Task: estimate the r2SCAN result for CoOsP (Pnma, no. 62).
Answer: bulk modulus 271 GPa